crystal, symmetry, case, functional, remark, substitutional energy [eV]
GeSi3C3Sn, P1, "point defect P_C (site 6 of 6), 1 in 12", r²SCAN, -, 0.11
WTi3Ge4Si4, P2, "point defect Nb_Ti (next to 6 Ge, 4 Si, 2 Ti and 2 W), 1 in 6", HSE, -, 0.29
Mg2CdHgSe4, P3m1, "Li substituting for Cd, 1 in 4", r²SCAN, -, 0.10
IrMnHf2, Fm-3m, "point defect Cu_Ir, 1 in 8", GGA-PBEsol, -, 1.94
Sn2Co3Ti2, R3m, "point defect Fe_Co (site 2 of 3), 1 in 12", r²SCAN, doubtful, 0.49
Al3Au2IrZrHf2, Amm2, "point defect Nb_Zr, 1 in 4", optB86b-vdW, doubtful: it includes the strain energy of another functional's geometry, 1.17
Sc2AuAl3, R-3m, "In substituting for Au, 1 in 8", PET-OMat-S (machine-learned potential), -, 1.39
GaZr4Si, I422, "point defect Al_Ga, 1 in 4", HSE, -, 0.43
AlCr4W, F-43m, "point defect Mn_Cr, 1 in 16", SCAN, doubtful: it includes the strain energy of another functional's geometry, 0.18
SiGe, P-6m2, "point defect Sn_Ge (site 1 of 3), 1 in 24", PET-OMat-S (machine-learned potential), -, 0.45
CuPtLa2Mg4, Amm2, "point defect Zn_Cu, 1 in 4", HSE, doubtful: it includes the strain energy of another functional's geometry, -0.02
SnInMg6, P4/mmm, "point defect Tl_In, 1 in 8", r²SCAN, -, 0.26
PtTe, R-3m, "point defect Sn_Te, 1 in 14", r2SCAN+D3(BJ), doubtful, 0.29
YInO3 (yttrium indate), P63cm, "point defect Ru_In, 1 in 6", SevenNet-0 (machine-learned potential), -, 2.93
Sc4ZrNi2Bi, Fmmm, "Ag substituting for Bi, 1 in 4", GGA-PBEsol, -, 1.25
Al3Pt2, P-3m1, "point defect W_Pt, 1 in 18", GGA-PBEsol, -, 4.47
Y2ScTe2, P4/mbm, "Ti substituting for Y, 1 in 12", r2SCAN+SOC, -, 1.72
Pb2O3 (dilead trioxide), R-3, "point defect Sb_Pb (6-fold site), 1 in 16", GGA-PBEsol, -, -1.53
FeCo2Ga, Fm-3m, "Sb substituting for Fe, 1 in 8", GGA-PBEsol, -, 1.19
CdS (cadmium monosulfide), Cm, "point defect Hg_Cd (site 6 of 6), 1 in 18", HSE, -, 1.08
In4Al2P5As, Pmm2, "Pb substituting for Al (site 1 of 2), 1 in 4", r²SCAN, -, 2.19
Heusler AlCo2Ti, -, "point defect Re_Ti, 1 in 8", r2SCAN+rVV10, -, 1.32
Sc7Cl12, R-3, "point defect Y_Sc (6-fold site), 1 in 14", r2SCAN+SOC, -, -0.24
GeO2 (germanium(IV) oxide), Pnma, "point defect Ga_Ge, 1 in 8", GGA-PBEsol, -, 1.81
Al2Ti, I4/mmm, "point defect Pb_Al, 1 in 18", GGA-PBEsol, -, 1.50
IrMoV2, Fm-3m, "point defect W_V, 1 in 16", BLYP, doubtful: it includes the strain energy of another functional's geometry, 1.02
Zr3Hf4N8, C2/m, "point defect W_Zr (site 2 of 2), 1 in 6", r²SCAN, -, 4.05
orthorhombic lanthanum gallium oxide, Pnma, "point defect Hg_Ga, 1 in 8", HSE, -, 7.00
Al2GaIn3Sb6, P2, "point defect Ge_In (site 1 of 2), 1 in 6", r²SCAN, doubtful, 1.22
infinite-layer CuSrO2, -, "point defect Gd_Sr, 1 in 8", HSE, doubtful, -3.92
Zn7MgS5Se3, Cm, "point defect As_S (site 3 of 5), 1 in 10", r2SCAN+D3(BJ)-ATM, -, 2.55
hexagonal perovskite barium nickel trioxide, -, "point defect Cd_Ni, 1 in 6", HSE, -, 4.13